1. Hg2Ta2O7 (Fd-3m, #227): r2SCAN+rVV10 formation energy per atom -2.20 eV/atom
2. Bi2CdS4 (Fd-3m): r2SCAN+D4 magnetic moment 0.00 μB per atom